We ran transition-state theory on HSE06-D3(BJ)//r2SCAN+rVV10 on the etch step (*Si)(*SiH)2SiH + H2(g) → (*Si)(*SiH)SiH2 + *SiH2 (H2 breaking the Si-Si chain bond) on hydrogen-terminated silicon (110) with one Si-H bond per top-layer atom (cell area 1.25 nm²) (remark: r2SCAN+rVV10 missed its lab check on barriers) and found that its log10 of the rate of crossing the barrier in s⁻¹ (from the gas at 1 Torr, per free site, 25 °C) is -44.1, its log10 of the rate of crossing the barrier in s⁻¹ (from the gas at 1 Torr, per free site, 250 °C) is -23.3 and its log10 of the rate of crossing the barrier in s⁻¹ (from the gas at 1 Torr, per free site, 600 °C) is -12.2.